Relaxed structures from a DFT study of interstitial In in InP (F-43m)

They can include metastable forms and reference structures, such as a clean host or a free molecule. Learned potentials proposed many of the starting structures, and made any amorphous part.

A periodic cell (In129P128, charge +1), relaxed in DD-r2SCAN (10.3% exact exchange):
257
Lattice="-11.784 11.784 11.784 11.784 -11.784 11.784 11.784 11.784 -11.784" pbc="T T T"
In 11.81 8.844 -8.812
In 8.845 11.809 -8.812
P 7.366 7.366 -7.358
P 13.27 7.359 -7.351
P 10.313 10.313 -7.36
P 7.36 13.27 -7.351
In 5.892 5.891 -5.887
In 11.789 5.891 -5.885
In 8.841 8.841 -5.886
In 5.892 11.788 -5.885
In 11.783 11.782 -5.888
P 7.361 4.421 -4.417
P 13.259 4.418 -4.416
P 19.145 4.42 -4.416
P 4.422 7.361 -4.417
P 10.309 7.361 -4.419
P 7.361 10.308 -4.419
P 13.25 10.301 -4.421
P 10.301 13.249 -4.421
P 4.418 13.258 -4.415
P 4.42 19.145 -4.416
In 5.892 2.947 -2.946
In 17.676 2.95 -2.946
In 11.779 2.952 -2.946
In 2.947 5.891 -2.946
In 8.836 5.891 -2.946
In 14.731 5.891 -2.946
In 5.892 8.835 -2.946
In 11.779 8.83 -2.946
In 2.953 11.778 -2.946
In 8.831 11.778 -2.946
In 5.892 14.731 -2.946
In 2.95 17.675 -2.946
P 1.486 1.486 -1.478
P 7.361 1.474 -1.473
P 13.25 1.482 -1.471
P 19.15 1.479 -1.471
P 4.422 4.421 -1.475
P 10.309 4.422 -1.473
P 16.206 4.42 -1.476
P 1.475 7.361 -1.473
P 7.361 7.361 -1.475
P 13.259 7.365 -1.476
P 4.422 10.308 -1.473
P 10.297 10.297 -1.478
P 1.482 13.249 -1.471
P 7.365 13.258 -1.476
P 4.42 16.205 -1.476
P 1.479 19.15 -1.471
In 0.026 0.025 0.007
In 17.686 0.024 0.019
In 8.841 2.942 -0.005
In 14.737 2.948 -0.007
In 2.953 2.952 -0.003
In 5.892 5.891 -0.005
In 11.789 5.891 -0.007
In 2.942 8.841 -0.005
In 8.83 8.83 -0.003
In 14.726 8.832 0.003
In 5.891 11.788 -0.007
In 11.758 11.757 0.007
In 2.949 14.736 -0.007
In 8.832 14.726 0.003
In 0.024 17.686 0.019
P 1.477 -1.471 1.476
P 13.252 -1.47 1.477
P 19.15 -1.441 1.506
P -1.471 1.477 1.476
P 4.416 1.465 1.464
P 10.313 1.47 1.468
P 16.2 1.482 1.48
P 1.466 4.416 1.464
P 7.366 4.417 1.467
P 13.27 4.423 1.46
P 19.145 4.418 1.471
P 4.417 7.366 1.467
P 10.317 7.366 1.464
P 1.47 10.313 1.468
P 7.367 10.317 1.464
P 13.254 10.305 1.476
P -1.469 13.252 1.477
P 4.424 13.27 1.46
P 10.306 13.254 1.475
P 1.482 16.2 1.48
P -1.44 19.15 1.506
P 4.418 19.145 1.471
In 2.95 -0.002 2.945
In 8.845 -0.027 2.92
In 14.734 0 2.947
In -0.001 2.95 2.945
In 5.902 2.926 2.921
In 11.81 2.938 2.92
In 2.926 5.902 2.921
In 8.857 5.881 2.921
In 14.737 5.891 2.941
In -0.026 8.844 2.92
In 11.784 8.833 2.945
In 5.881 8.856 2.921
In 2.938 11.809 2.92
In 8.833 11.784 2.945
In 0 14.734 2.947
In 5.891 14.736 2.941
In 17.686 -2.928 2.971
In 17.676 2.952 2.951
In -2.927 17.686 2.971
In 2.953 17.675 2.951
P 7.361 -4.419 4.421
P 13.25 -4.418 4.429
P 4.416 -1.483 4.412
P 10.313 -1.479 4.417
P 16.2 -1.467 4.429
P 7.366 1.439 4.386
P 1.468 1.468 4.415
P 13.261 1.47 4.417
P -1.483 4.416 4.412
P 4.393 4.393 4.378
P 10.344 4.416 4.386
P 16.202 4.422 4.421
P -4.419 7.361 4.421
P 1.44 7.366 4.386
P 7.39 7.39 4.378
P 13.266 7.366 4.412
P -1.478 10.313 4.417
P 4.417 10.343 4.386
P 10.315 10.314 4.415
P -4.417 13.249 4.429
P 1.47 13.261 4.417
P 7.367 13.266 4.412
P -1.467 16.2 4.429
P 4.422 16.202 4.421
In 5.892 5.891 5.744
In 8.926 2.856 5.803
In 2.857 8.926 5.803
In 5.892 -5.893 5.894
In 11.779 -5.893 5.899
In 2.953 -2.95 5.899
In 8.841 -2.952 5.889
In 14.737 -2.954 5.895
In 5.902 -0.026 5.873
In 11.81 -0.027 5.885
In 2.937 2.937 5.883
In 14.735 2.942 5.889
In -2.95 2.952 5.899
In -5.892 5.891 5.894
In -0.025 5.902 5.873
In 11.808 5.881 5.873
In -2.952 8.841 5.889
In 8.846 8.846 5.883
In 14.733 8.83 5.899
In -5.893 11.778 5.899
In -0.026 11.809 5.885
In 5.881 11.808 5.873
In -2.954 14.736 5.895
In 2.942 14.735 5.889
In 8.83 14.732 5.899
P 4.393 1.431 7.339
P 7.444 4.339 7.286
P 1.432 4.392 7.339
P 4.339 7.444 7.286
P 10.351 7.39 7.339
P 7.39 10.351 7.339
P 13.259 -7.362 7.365
P 4.422 -4.422 7.368
P 10.309 -4.419 7.369
P 7.366 -1.48 7.363
P 13.27 -1.487 7.37
P 10.344 1.439 7.363
P -4.421 4.421 7.368
P 13.263 4.417 7.363
P -1.48 7.366 7.363
P -4.419 10.308 7.369
P 1.44 10.343 7.363
P -7.362 13.258 7.365
P -1.487 13.27 7.37
P 4.417 13.263 7.363
In 11.789 -8.832 8.838
In 8.836 -5.893 8.838
In 5.892 -2.951 8.838
In 11.789 -2.954 8.838
In 2.926 -0.026 8.848
In 8.857 -0.026 8.828
In 5.892 2.797 8.838
In -0.025 2.926 8.849
In 11.808 2.926 8.828
In -2.951 5.891 8.838
In 2.798 5.891 8.838
In 5.892 5.891 8.838
In 8.985 5.891 8.838
In -5.892 8.835 8.838
In -0.025 8.856 8.828
In 11.808 8.856 8.849
In 5.892 8.985 8.838
In -8.831 11.788 8.838
In -2.953 11.788 8.838
In 2.926 11.808 8.828
In 8.857 11.808 8.849
P 10.309 -7.366 10.308
P 7.361 -4.422 10.308
P 4.417 -1.48 10.313
P 10.317 -1.483 10.313
P 1.44 1.439 10.313
P 7.39 1.431 10.337
P -1.48 4.417 10.313
P 10.351 4.393 10.337
P -4.421 7.361 10.308
P 1.432 7.39 10.337
P -7.366 10.308 10.308
P -1.483 10.317 10.313
P 10.344 10.343 10.313
P 4.393 10.351 10.337
P 4.339 4.339 10.391
P 7.444 7.444 10.391
In 8.841 -8.833 11.787
In 5.892 -5.893 11.782
In 11.779 -5.893 11.777
In 8.83 -2.95 11.777
In 5.881 -0.026 11.803
In 11.784 -0.002 11.78
In 8.846 2.937 11.793
In -5.892 5.891 11.782
In -0.025 5.881 11.803
In -8.833 8.841 11.787
In -2.95 8.83 11.777
In 2.937 8.846 11.793
In -5.892 11.778 11.777
In -0.001 11.784 11.78
In 2.857 2.856 11.873
In 5.892 5.891 11.932
In 8.927 8.926 11.873
P 10.297 -4.425 13.244
P -4.424 10.297 13.244
P 4.422 -4.419 13.255
P 7.367 -1.483 13.264
P 4.417 1.439 13.29
P -4.419 4.422 13.255
P 1.44 4.416 13.29
P 7.39 4.392 13.298
P -1.483 7.366 13.264
P 4.393 7.39 13.298
In 8.831 -5.893 14.725
In 5.891 -2.954 14.735
In 8.833 -0.002 14.731
In -2.953 5.891 14.735
In -5.892 8.83 14.725
In -0.001 8.833 14.731
In 2.938 -0.027 14.756
In -0.027 2.938 14.756
In 5.881 2.926 14.755
In 2.926 5.881 14.755
P 4.424 -1.487 16.217
P 1.47 1.47 16.208
P -1.487 4.423 16.216
P 4.417 4.417 16.21
In 0 0 17.68
In 2.942 2.942 17.682
P 1.482 -1.467 19.147
P -1.467 1.482 19.147

A periodic cell (In129P128, charge +3), relaxed in r2SCAN:
257
Lattice="-11.8135 11.8135 11.8135 11.8135 -11.8135 11.8135 11.8135 11.8135 -11.8135" pbc="T T T"
In 11.86 8.878 -8.855
In 8.877 11.861 -8.855
P 7.388 7.389 -7.378
P 13.305 7.384 -7.384
P 10.347 10.348 -7.405
P 7.383 13.305 -7.384
In 11.86 5.912 -5.89
In 5.911 11.861 -5.89
In 8.961 8.962 -5.805
In 5.906 5.907 -5.682
P 7.422 4.391 -4.377
P 13.304 4.422 -4.418
P 4.391 7.422 -4.377
P 10.347 7.363 -4.419
P 16.244 7.38 -4.432
P 7.362 10.348 -4.419
P 13.288 10.333 -4.435
P 4.421 13.305 -4.418
P 10.332 13.288 -4.435
P 7.379 16.245 -4.432
In 17.718 2.964 -2.959
In 2.963 17.719 -2.959
In 5.901 2.936 -2.906
In 11.819 2.953 -2.947
In 2.935 5.902 -2.906
In 8.877 5.912 -2.906
In 14.776 5.909 -2.949
In 5.911 8.877 -2.906
In 11.826 8.867 -2.94
In 2.952 11.82 -2.947
In 8.866 11.827 -2.94
In 5.908 14.777 -2.948
P 1.48 1.481 -1.479
P 7.391 1.465 -1.463
P 13.294 1.475 -1.473
P 19.204 1.491 -1.489
P 4.429 4.43 -1.462
P 10.348 4.422 -1.463
P 16.247 4.431 -1.475
P 1.464 7.392 -1.463
P 7.383 7.384 -1.462
P 13.29 7.377 -1.477
P 4.421 10.349 -1.463
P 10.332 10.333 -1.479
P 1.474 13.295 -1.472
P 7.376 13.291 -1.477
P 4.43 16.247 -1.475
P 1.49 19.205 -1.489
In 0.006 0.007 -0.001
In 5.904 -0.005 0.01
In 11.799 0.014 -0.007
In 17.715 0.047 -0.018
In 2.949 2.95 0.013
In 8.86 2.953 0.009
In 14.762 2.967 -0.004
In -0.006 5.905 0.01
In 5.906 5.907 0.018
In 11.818 5.909 0.01
In 2.952 8.861 0.009
In 8.863 8.864 0.013
In 14.766 8.85 -0.001
In 0.013 11.8 -0.007
In 5.908 11.819 0.01
In 11.806 11.807 -0.001
In 2.966 14.763 -0.004
In 8.85 14.767 -0.001
In 0.047 17.715 -0.018
P 19.235 -1.423 1.438
P -1.424 19.236 1.438
P 1.49 -1.464 1.468
P 7.382 -1.478 1.48
P 13.278 -1.466 1.497
P -1.465 1.491 1.468
P 4.433 1.479 1.477
P 10.336 1.477 1.483
P 16.243 1.492 1.476
P 1.478 4.434 1.477
P 7.384 4.429 1.48
P 13.291 4.431 1.48
P -1.479 7.382 1.48
P 4.428 7.385 1.48
P 10.334 7.38 1.477
P 16.241 7.38 1.475
P 1.476 10.337 1.483
P 7.379 10.335 1.477
P 13.277 10.323 1.468
P -1.466 13.279 1.497
P 4.43 13.292 1.48
P 10.322 13.278 1.468
P 1.491 16.244 1.476
P 7.379 16.242 1.475
In 11.765 -2.936 2.948
In 14.749 0.047 2.948
In -2.937 11.766 2.948
In 0.047 14.75 2.948
In 5.906 -2.954 2.953
In 17.72 -2.728 2.953
In 2.963 0.005 2.955
In 8.849 0.005 2.951
In 0.005 2.964 2.955
In 5.906 2.954 2.953
In 11.808 2.964 2.951
In 17.72 2.972 2.953
In -2.955 5.907 2.953
In 2.954 5.907 2.953
In 8.859 5.907 2.953
In 14.767 5.907 2.953
In 0.005 8.85 2.951
In 5.906 8.859 2.953
In 11.808 8.85 2.955
In 2.963 11.808 2.951
In 8.849 11.808 2.955
In 5.906 14.768 2.953
In -2.729 17.72 2.953
In 2.971 17.72 2.953
P 7.379 -4.428 4.431
P 4.43 -1.478 4.426
P 10.322 -1.464 4.438
P 1.476 1.477 4.423
P 7.379 1.479 4.429
P 13.277 1.491 4.438
P -1.479 4.431 4.426
P 4.428 4.429 4.426
P 10.334 4.434 4.429
P 16.241 4.434 4.431
P -4.429 7.38 4.431
P 1.478 7.38 4.429
P 7.384 7.385 4.426
P 13.291 7.383 4.426
P -1.465 10.323 4.438
P 4.433 10.335 4.429
P 10.336 10.337 4.423
P 1.49 13.278 4.438
P 7.382 13.292 4.426
P 4.433 16.242 4.431
P 13.236 -4.391 4.469
P 16.204 -1.423 4.468
P -4.392 13.237 4.468
P -1.424 16.205 4.469
In 5.906 -5.907 5.906
In 11.766 -5.912 5.924
In 8.85 -2.953 5.907
In 2.966 -2.949 5.91
In 14.747 -2.934 5.926
In 0.013 0.014 5.913
In 5.908 -0.005 5.896
In 11.806 0.007 5.907
In 8.863 2.95 5.893
In -2.95 2.967 5.91
In 2.952 2.953 5.897
In 14.766 2.963 5.907
In -5.907 5.907 5.905
In -0.006 5.909 5.896
In 5.906 5.907 5.888
In 11.818 5.905 5.896
In 14.762 8.847 5.91
In -2.954 8.85 5.907
In 2.949 8.864 5.893
In 8.86 8.861 5.897
In -5.912 11.766 5.924
In 0.006 11.807 5.907
In 5.904 11.819 5.896
In 11.799 11.8 5.913
In -2.934 14.747 5.926
In 2.962 14.767 5.907
In 8.846 14.763 5.91
P 7.382 -7.38 7.381
P 13.279 -7.362 7.394
P 10.322 -4.422 7.395
P 7.376 -1.477 7.383
P 13.278 -1.465 7.394
P 4.421 1.465 7.369
P 10.332 1.481 7.385
P 1.464 4.422 7.369
P 7.383 4.43 7.368
P 13.29 4.437 7.383
P -7.381 7.383 7.381
P -1.478 7.377 7.383
P 4.429 7.384 7.368
P 10.348 7.392 7.369
P -4.423 10.323 7.395
P 1.48 10.332 7.385
P 7.391 10.349 7.369
P -7.363 13.279 7.394
P -1.466 13.279 7.394
P 4.436 13.29 7.383
In 8.866 -0.013 8.846
In 5.911 2.936 8.813
In 11.826 2.947 8.846
In 2.935 5.912 8.813
In 8.877 5.902 8.813
In -0.014 8.867 8.846
In 5.901 8.878 8.813
In 2.946 11.827 8.846
In 11.799 -8.866 8.873
In 8.849 -5.908 8.865
In 5.908 -2.963 8.855
In 11.806 -2.953 8.866
In 2.952 -0.006 8.853
In -0.007 2.953 8.853
In -2.964 5.909 8.855
In -5.909 8.85 8.865
In 11.819 8.861 8.853
In -8.867 11.8 8.873
In -2.954 11.807 8.866
In 8.86 11.82 8.853
P 10.336 -7.376 10.337
P 7.379 -4.431 10.338
P 4.421 -1.491 10.324
P 10.332 -1.475 10.341
P 1.465 1.466 10.325
P 7.362 1.466 10.326
P -1.492 4.422 10.324
P 4.391 4.392 10.283
P 10.347 4.451 10.326
P -4.432 7.38 10.338
P 1.465 7.363 10.326
P 7.422 7.422 10.283
P -7.377 10.337 10.337
P -1.475 10.332 10.341
P 4.45 10.348 10.326
P 10.347 10.348 10.325
In 5.906 5.907 11.589
In 8.961 2.852 11.712
In 2.851 8.962 11.712
In 8.86 -8.85 11.813
In 5.906 -5.907 11.814
In 8.863 -2.966 11.809
In 5.911 -0.047 11.796
In 2.933 2.934 11.794
In -5.907 5.907 11.814
In -0.048 5.912 11.796
In -8.851 8.861 11.813
In -2.967 8.864 11.809
In 8.879 8.88 11.794
P 7.384 -7.38 13.288
P 7.383 -1.492 13.29
P 4.391 1.424 13.251
P 1.423 4.392 13.251
P 7.388 4.425 13.285
P -7.38 7.385 13.288
P -1.492 7.384 13.29
P 4.424 7.389 13.284
In 5.906 -2.972 14.767
In 2.935 -0.047 14.772
In 5.906 2.729 14.767
In -0.048 2.936 14.772
In -2.973 5.907 14.767
In 2.728 5.907 14.766
In 5.906 5.907 14.767
P 4.429 -1.492 16.243
P 1.465 1.466 16.222
P -1.492 4.43 16.243
P 4.424 4.425 16.249
In 2.851 2.852 17.821
P 1.48 -1.475 19.192
P -1.475 1.481 19.192

A periodic cell (In129P128, charge +2, net moment 1 μB), relaxed in r2SCAN:
257
Lattice="-11.8135 11.8135 11.8135 11.8135 -11.8135 11.8135 11.8135 11.8135 -11.8135" pbc="T T T"
In 11.85 8.88 -8.853
In 8.879 11.851 -8.853
P 13.3 7.384 -7.383
P 10.355 10.356 -7.393
P 7.384 13.301 -7.383
P 7.418 7.419 -7.349
In 11.85 5.915 -5.887
In 5.914 11.851 -5.887
In 8.943 8.944 -5.824
In 5.906 5.907 -5.712
P 7.416 4.396 -4.38
P 13.302 4.424 -4.42
P 4.396 7.417 -4.38
P 10.355 7.374 -4.411
P 16.243 7.38 -4.432
P 7.373 10.356 -4.411
P 4.424 13.303 -4.42
P 7.379 16.244 -4.432
In 17.718 2.962 -2.959
In 2.961 17.719 -2.959
In 5.898 2.934 -2.917
In 11.817 2.955 -2.95
In 2.933 5.899 -2.917
In 8.879 5.915 -2.917
In 14.775 5.908 -2.948
In 5.914 8.88 -2.917
In 11.83 8.867 -2.937
In 2.954 11.818 -2.95
In 8.866 11.831 -2.937
In 5.907 14.776 -2.948
P 1.477 1.478 -1.476
P 7.388 1.467 -1.464
P 13.291 1.478 -1.476
P 19.202 1.49 -1.487
P 4.428 4.429 -1.466
P 10.346 4.424 -1.464
P 16.247 4.431 -1.475
P 1.466 7.389 -1.464
P 7.384 7.384 -1.466
P 13.295 7.378 -1.472
P 4.424 10.347 -1.464
P 10.335 10.336 -1.476
P 1.477 13.292 -1.476
P 7.377 13.296 -1.472
P 4.43 16.247 -1.475
P 1.489 19.203 -1.487
In 0.003 0.004 0.001
In 5.905 -0.005 0.008
In 11.796 0.017 -0.007
In 17.712 0.037 -0.02
In 2.949 2.95 0.009
In 8.857 2.956 0.007
In 14.763 2.963 -0.004
In -0.006 5.906 0.008
In 5.906 5.907 0.011
In 11.818 5.908 0.008
In 2.955 8.858 0.007
In 8.863 8.864 0.009
In 14.769 8.853 0.002
In 0.017 11.796 -0.007
In 5.907 11.819 0.008
In 11.809 11.81 0.001
In 2.962 14.763 -0.004
In 8.852 14.77 0.002
In 0.037 17.713 -0.02
P 19.23 -1.426 1.443
P -1.427 19.231 1.443
P 1.489 -1.466 1.471
P 7.382 -1.479 1.48
P 13.27 -1.457 1.486
P -1.467 1.49 1.471
P 4.433 1.479 1.477
P 10.331 1.482 1.482
P 16.242 1.488 1.475
P 1.478 4.434 1.477
P 7.382 4.431 1.479
P 13.291 4.431 1.48
P -1.479 7.383 1.48
P 4.43 7.383 1.479
P 10.334 7.38 1.477
P 16.243 7.381 1.477
P 1.481 10.332 1.482
P 7.379 10.335 1.477
P 13.279 10.324 1.471
P -1.458 13.271 1.486
P 4.43 13.292 1.48
P 10.323 13.28 1.471
P 1.487 16.243 1.475
P 7.38 16.244 1.477
In 11.776 -2.933 2.945
In 14.746 0.037 2.945
In -2.934 11.776 2.945
In 0.036 14.747 2.945
In 5.906 -2.955 2.953
In 17.72 -2.759 2.953
In 2.961 0.006 2.954
In 8.851 0.006 2.952
In 0.005 2.962 2.954
In 5.906 2.955 2.953
In 11.807 2.962 2.952
In 17.72 2.965 2.953
In 2.954 5.907 2.953
In 8.858 5.907 2.953
In 14.768 5.907 2.953
In 0.005 8.852 2.952
In 5.906 8.859 2.953
In 11.807 8.851 2.954
In 2.961 11.808 2.952
In 8.851 11.808 2.954
In 5.906 14.769 2.953
In -2.759 17.72 2.953
In 2.964 17.72 2.953
P 7.38 -4.43 4.429
P 4.43 -1.479 4.426
P 10.323 -1.466 4.435
P 1.481 1.482 4.424
P 7.379 1.479 4.429
P 13.279 1.49 4.435
P -1.479 4.431 4.426
P 4.43 4.431 4.427
P 10.334 4.434 4.429
P 16.243 4.433 4.429
P -4.431 7.381 4.429
P 1.478 7.38 4.429
P 7.382 7.383 4.427
P 13.291 7.383 4.426
P -1.467 10.324 4.435
P 4.433 10.335 4.429
P 10.331 10.332 4.424
P 1.489 13.28 4.435
P 7.382 13.292 4.426
P 4.432 16.244 4.429
P 13.239 -4.396 4.463
P 16.209 -1.426 4.463
P -4.397 13.24 4.463
P -1.427 16.21 4.463
In 5.906 -5.907 5.905
In 11.776 -5.915 5.926
In 8.852 -2.956 5.904
In 2.962 -2.95 5.91
In 14.752 -2.939 5.921
In 0.017 0.017 5.913
In 5.907 -0.005 5.898
In 11.809 0.004 5.905
In 8.863 2.95 5.897
In -2.951 2.963 5.91
In 2.955 2.956 5.899
In 14.769 2.96 5.904
In -0.006 5.908 5.898
In 5.906 5.907 5.895
In 11.818 5.906 5.898
In -2.957 8.853 5.904
In 2.949 8.864 5.897
In 8.857 8.858 5.899
In 14.763 8.851 5.91
In -5.915 11.776 5.926
In 0.003 11.81 5.905
In 5.905 11.819 5.898
In 11.796 11.796 5.913
In -2.94 14.753 5.921
In 2.96 14.77 5.904
In 8.85 14.763 5.91
P 7.382 -7.38 7.381
P 13.27 -7.374 7.402
P 10.323 -4.424 7.393
P 1.477 -1.478 7.382
P 7.377 -1.482 7.378
P 13.282 -1.469 7.391
P -1.479 1.478 7.382
P 4.424 1.467 7.37
P 10.335 1.478 7.382
P 1.466 4.425 7.37
P 7.384 4.429 7.372
P 13.295 4.436 7.378
P -7.381 7.383 7.381
P -1.483 7.378 7.378
P 4.428 7.384 7.372
P 10.346 7.389 7.37
P -4.425 10.324 7.393
P 1.477 10.336 7.382
P 7.388 10.347 7.37
P -7.375 13.271 7.402
P -1.47 13.282 7.391
P 4.435 13.296 7.378
In 8.866 -0.017 8.843
In 5.914 2.934 8.823
In 11.83 2.947 8.843
In 2.933 5.915 8.823
In 8.879 5.899 8.823
In -0.018 8.867 8.843
In 5.898 8.88 8.823
In 2.946 11.831 8.843
In 11.796 -8.866 8.877
In 8.851 -5.908 8.865
In 5.907 -2.962 8.854
In 11.809 -2.955 8.864
In 2.954 -0.004 8.856
In -0.005 2.955 8.856
In -2.963 5.908 8.854
In -5.909 8.851 8.865
In 11.817 8.859 8.856
In -8.867 11.796 8.877
In -2.955 11.81 8.864
In 8.858 11.818 8.856
P 10.331 -7.378 10.342
P 7.379 -4.43 10.338
P 4.424 -1.489 10.326
P 10.335 -1.477 10.338
P 1.468 1.469 10.329
P 7.373 1.458 10.317
P -1.49 4.425 10.326
P 4.396 4.396 10.286
P 10.355 4.44 10.317
P -4.431 7.38 10.338
P 1.457 7.374 10.317
P 7.416 7.417 10.286
P -7.379 10.332 10.342
P -1.478 10.336 10.338
P 10.344 10.345 10.329
P 4.439 10.356 10.317
In 5.906 5.907 11.618
In 8.943 2.87 11.73
In 2.869 8.944 11.73
In 8.857 -8.853 11.816
In 5.906 -5.907 11.815
In 8.863 -2.963 11.81
In 5.914 -0.037 11.793
In 2.939 2.939 11.799
In -5.908 5.907 11.815
In -0.038 5.915 11.793
In -8.854 8.858 11.816
In -2.963 8.864 11.81
In 8.874 8.874 11.799
P 7.382 -7.381 13.29
P 7.384 -1.487 13.289
P 4.396 1.427 13.256
P 1.426 4.396 13.256
P 7.418 4.395 13.255
P -7.382 7.383 13.29
P -1.488 7.384 13.289
P 4.394 7.419 13.255
In 8.858 -5.907 14.767
In 5.906 -2.965 14.767
In 2.933 -0.037 14.774
In 5.906 2.759 14.767
In -0.038 2.934 14.774
In -2.965 5.907 14.767
In 2.758 5.907 14.767
In 5.906 5.907 14.767
P 4.428 -1.487 16.244
P 1.457 1.458 16.234
P -1.488 4.429 16.244
P 4.394 4.395 16.278
In 5.906 -5.907 17.718
In 2.869 2.87 17.803
P 1.477 -1.477 19.195
P -1.478 1.478 19.195
